First-principles data

* TbAsO$_{4}$(110) (I4$_{1}$/amd)/La$_{2}$Si$_{2}$O$_{7}$(001) (P2$_{1}$/c) interface: r²SCAN+rVV10 with HSE06 band edges (remark: 4f levels left out) VBO (film − the substrate) -0.973 eV, CBO (film − the substrate) -1.92 eV
* Be2 Ni2 Ru1 Tm1 in Cmmm, no. 65, (150)-oriented surface, spin polarisation off: r2SCAN work function φ 3.79 eV
* tetragonal Cd$_{3}$GeO$_{5}$ in P4/nmm, no. 129: an optimally tuned hybrid (PBE-based, with a spin-orbit correction) calculated E$_{g}$^dir − E$_{g}$ (optimally tuned hybrid) 0.00 eV
* SrS(100) (Fm-3m)/GeTe(100) (Fm-3m) interface: r²SCAN+rVV10 with HSE06 band edges VBO (film − the substrate) -2.09 eV, CBO (film − the substrate) 1.05 eV
* KF(100) (Fm-3m) grown on Ba$_{2}$OTe(001) (P4/nmm): r²SCAN+rVV10 W$_{sep}$ 0.378 J/m2, shortest interatomic distance across the interface 2.75 Å, interface dipole (ID) -1.21 eV
* Si$_{0.5}$Ge$_{0.5}$–Si heterointerface on a (001) Si$_{0.875}$Ge$_{0.125}$ substrate: HSE06 + spin-orbit coupling CBO (second layer − the first layer) -0.257 eV, VBO (first layer − the second layer) 0.463 eV, calculated bandgap of the first layer 0.842 eV, calculated bandgap of the second layer 1.05 eV; vs experiment: the interface of Si with Si0.5Ge0.5: conduction band offset = 60 meV (in size, film, 298 K, superlattice layers thicker than critical thickness, approximate, I-V transport), valence band offset = 240 meV, or 0.24 eV (Si0.5Ge0.5's edge is the higher, film, strained, on Si0.75Ge0.25 buffer, error 60 meV, in situ x-ray photoemission)
* Fm-3m NaCl(100) on R3m CsGeI3(11-20): r²SCAN+rVV10 with HSE06 band edges VBO (film − the substrate) -2.33 eV, CBO (film − the substrate) 3.29 eV
* Zn2Mn3Cr4GeSe3S5 in P31m: r2SCAN formation energy from the elements -0.68 eV atom⁻¹
* RaAcFe2O5 in P4/mmm: r2SCAN ρ 8.36 g/cm^3, energy above the convex hull of competing phases 32 meV atom⁻¹, crystal binding energy relative to isolated atoms 5.63 eV atom⁻¹
* Na$_{2}$HgO$_{2}$(001) (I4/mmm) grown on GaSe(0001) (P-6m2): r²SCAN+rVV10 W$_{sep}$ 0.261 J/m2, shortest interatomic distance across the interface 3.04 Å, interface dipole (ID) -0.357 eV
* trigonal tellurium trioxide in P-31c, no. 163: r²SCAN+rVV10 ρ 6.62 g/cm^3, energy above the convex hull of competing phases 40 meV atom⁻¹, crystal binding energy relative to isolated atoms 3.74 eV atom⁻¹; vs experiment: TeO3 (α): density = 5.07 g/cm³
* cubic Bi$_{2}$Cd$_{2}$O$_{7}$ in Fd-3m, no. 227: HSE06 calculated band gap E$_{g}$ 0.38 eV
* orthorhombic Nb$_{2}$SiS in Pmm2, no. 25: r2SCAN rigidity modulus 97 GPa, Young's modulus 246 GPa
* BN(0001) (P6$_{3}$/mmc)/CuAlS$_{2}$(101) (I-42d) interface: r²SCAN+rVV10 with HSE06 band edges VBO (film − the substrate) -0.310 eV, CBO (film − the substrate) 2.07 eV
* NaCl(100) (Fm-3m) grown on LaCuO$_{2}$(01-12) (R-3m): r²SCAN+rVV10 W$_{sep}$ 0.588 J/m2, shortest interatomic distance across the interface 2.38 Å, interface dipole (ID) 0.212 eV
* Mo(110)/monazite-type LaPO$_{4}$(010): r²SCAN+rVV10 with HSE06 band edges n-type SBH 2.78 eV